* isolated Zr atom on a suspended pristine 1T-TiS$_2$ monolayer: RPBE on r2SCAN+rVV10 geometries (remark: not checked against measurements) through-sheet diffusion barrier from where the atom lands 1.55 eV
* LaPd$_2$Ga (Pnma), structure relaxed with r2SCAN, axes chosen so that a > b > c: r2SCAN + Boltzmann transport with a constant mean free path (remark: this method missed its lab check; a component's sign depends on the scattering that is assumed; the bands' parts of the mean Hall coefficient nearly cancel, so unequal scattering could change even its sign) low-field ordinary Hall constant at 295 K for a field applied along the a direction (positive if hole-like) 5.75 ×10⁻¹⁰ m³/C, ordinary Hall coefficient for B ∥ b and ω$_{cτ}$ ≪ 1 at 295 K (R$_H$ < 0 for electrons) -1.91 ×10⁻¹⁰ m³/C, ordinary Hall coefficient R$_0$ in the low-field limit (T = 295 K, H ∥ c, negative for electrons) 0.828 ×10⁻¹⁰ m³/C, ordinary Hall coefficient R$_0$ in the weak-field limit at 295 K, averaged over directions (negative for electron-like carriers) 1.56 ×10⁻¹⁰ m³/C